| Compound | Space group | Functional | Remark | Energy of mixing ΔE_mix (reference states: FeB₄ and CrB₄, both in space group Pnnm) [meV atom⁻¹] |
|---|---|---|---|---|
| B₈CrFe | P2/m | r2SCAN meta-GGA | doubtful: it includes the strain energy of another functional's geometry | -7.075 |